Computed values

compound, space group, case, theory, remark, result
trigonal NiCo₂Fe₃ (112̄0), #156, 6.1 Å thin film, HISS, not the ground state, magnetic moment 2.34 Bohr magnetons per atom
tetragonal SnAg₄, #87, -, PET-MAD-S 1.6 (machine-learned potential), -, lowest ω_opt(Γ) (< 0 if imaginary) 72.78 cm-1